Calculated properties

At the r²SCAN level, rhombohedral Sc₄Pd₂AuGa [R3̄m, no. 166] shows a L* of 67, a CIELAB a* of 4, a color parameter b* of 9 and a chroma C* of 10. According to r²SCAN, cubic CaIr₄Sb₁₂ [Im3̄, no. 204] has a shear modulus of elasticity of 56.8 GPa, an E-modulus of 144 GPa, a Poisson ratio of 0.26, a ρ_calc of 9.07 g/cm³, a bulk modulus −V(∂P/∂V) of 102 GPa and a universal elastic anisotropy index of 0.31. At the HSE06 level, monoclinic MgSnSiO₅ [C2/c, no. 15] shows a computed bandgap of 4.84 eV. At the r²SCAN level, BaHfZn4 [P6/mmm] shows a DOS(E_F) of 0.55 per eV per atom. At the r2SCAN+rVV10 level, monoclinic K₂HgAuCl₆ [C2/m, no. 12] shows a magnetic moment of 0.00 μ_B/atom. At the r2SCAN+U level, SrVF5 [P21/c] shows an E_f of -3.67 eV/atom. According to r2SCAN + spin-orbit coupling, tetragonal Sr₃Sc₂O₅Se [P4/mmm, no. 123] has a valence-band spin splitting Δ_v of 0.00 meV, a VB spin-splitting coefficient α of 0.00 eV Å, a spin splitting Δ_CB of 0.00 meV and a spin-splitting strength α in the conduction band of 0.00 eV Å. According to r²SCAN, monoclinic Ca₃Cu₂Ag₄ [C2/m, no. 12] has a width of the hyperbolic region of 0.00 eV and an interband ε_2 averaged over 800–2500 nm of 25. According to r²SCAN, orthorhombic ScMg₂Ag₂ [Cmmm, no. 65] has an absolute value of eQV_zz/h at the magnesium nucleus of 1.97 MHz, a highest zero-field quadrupole resonance frequency of the Mg nuclei of 0.555 MHz, a principal EFG component V_zz at the Ag site of -1.58 ×10²¹ V/m² and a η_Q(Ag) of 0.58. At the HSE06 level, cubic CeCu₆O₈Cl [Fm3̄m, no. 225] shows a maximum absolute local magnetic moment on Cu (atomic-sphere integration) of 0.71 μB. At the HSE06 level, K2PuOs3O12 [C2] shows a computed bandgap of 0.48 eV. According to r2SCAN+U+rVV10, TlCu2OsCl8 [P-1] has an unsigned on-site spin magnetic moment (Cu, w/ SOC) of 0.24 μB and an unsigned on-site spin magnetic moment (Os, w/ SOC) of 1.15 μB.